Calculated properties

According to HSE06 hybrid DFT, a neutral N interstitial defect (N_i) in Ta4Rh3 (No. 191) (28-atom supercell, Ta-rich conditions) (remark: doubtful: it includes the strain energy of another functional's geometry) has an E_f of -0.71 eV.